First-principles data

Task: estimate the DFT-PBE result for HfZrO4 (space group Pc).
Answer: mean interatomic distance between hafnium and its 7 nearest neighbouring atoms 2.158 angstrom and mean interatomic distance between zirconium and its 7 nearest neighbouring atoms 2.178 angstrom